Calculated properties

When Sr4Ag2Zn (R-3m, #166) is calculated with r²SCAN, the reflectance trough wavelength is 480 nm and the R at the reflectance dip is 38 %.
When Sr3LaMg8 (R3m, #160) is calculated with r²SCAN, the reflectance trough wavelength is 450 nm and the R at the reflectance dip is 48 %.
When Zr4Rh5Ir (C2/m, #12) is calculated with r²SCAN, the reflectance trough wavelength is 490 nm and the R at the reflectance dip is 49 %.
We ran r²SCAN on Sc2MnAlC (P4/mmm, #123) and found that its reflectance trough wavelength is 500 nm and its R at the reflectance dip is 44 %.
When Mn2NiCuN (P4/mmm, #123) is calculated with r²SCAN, the reflectance trough wavelength is 730 nm and the R at the reflectance dip is 41 %.
We ran r²SCAN on Mg2Ag5Ga (Pbam, #55) and found that its reflectance trough wavelength is 420 nm and its R at the reflectance dip is 68 %.
We ran r²SCAN on BaAu2In (R-3m, #166) and found that its reflectance trough wavelength is 420 nm and its R at the reflectance dip is 29 %.
When Nb3MoIr4 (Pmmm) is calculated with r²SCAN, the reflectance trough wavelength is 720 nm and the R at the reflectance dip is 51 %.
We ran r2SCAN+rVV10 on CaLaTe2 (P63/mmc) and found that its reflectance trough wavelength is 670 nm and its R at the reflectance dip is 15 %.
We ran r²SCAN on Sc6Zn2CO (Fm-3m) and found that its reflectance trough wavelength is 400 nm and its R at the reflectance dip is 39 %.
We ran r2SCAN+U on Sr2CoTiO6 (P4/mmm, #123) and found that its reflectance trough wavelength is 420 nm and its R at the reflectance dip is 10 %.
When La4Ir2Br (R-3m) is calculated with r2SCAN+rVV10, the reflectance trough wavelength is 510 nm and the R at the reflectance dip is 24 %.
When Sc4Sb2O (I4/mmm, #139) is calculated with r²SCAN, the reflectance trough wavelength is 570 nm and the R at the reflectance dip is 28 %.
We ran r²SCAN on MgMoB4 (Immm) and found that its reflectance trough wavelength is 440 nm and its R at the reflectance dip is 32 %.
When La4MgIn3 (I4/mmm, #139) is calculated with r²SCAN, the reflectance trough wavelength is 620 nm and the R at the reflectance dip is 55 %.
When Fe2MnGe (F-43m) is calculated with r²SCAN, the reflectance trough wavelength is 480 nm and the R at the reflectance dip is 42 %.
When HfNbC2 (P4/mmm, #123) is calculated with r²SCAN, the reflectance trough wavelength is 630 nm and the R at the reflectance dip is 30 %.
When La4Te3S (R-3m) is calculated with r2SCAN+rVV10, the reflectance trough wavelength is 480 nm and the R at the reflectance dip is 14 %.